First-principles data

wurtzite AlN (space group P63mc), Zr on Al's site next to interstitial N, charge -1, spin 1/2, about C1 symmetry, nucleus: Al with 4 N at 1.78 to 1.92 Å, 1.78 Å from the atom with the most spin by PBEsol on HSE06 geometries (remark: this charge is never the stable one) -> e²qQ/h of ²⁷Al 9.37 MHz, N↑ − N↓ in the atom's Voronoi cell 0.012 electrons